| Formula | System | Method | Remark | ΔE_sub of P relative to the most stable P state there [eV] | Relative energy of the substitutional P–vacancy pair on Cu sites, referenced to the most stable P state there [eV] | Energy of the P interstitial/interstitialcy relative to the lowest-energy P configuration there [eV] |
|---|---|---|---|---|---|---|
| P interface diffusion at the Cu(111) ∥ β-Si3N4(0001) CSL interface | domain-matched at 9:1 surface unit cells, 0° twist, Si3N4 carrying strains of -0.3% and -0.3% | r²SCAN | this method missed its lab check; an idealized interface | 0.00 | 0.60 | 0.46 |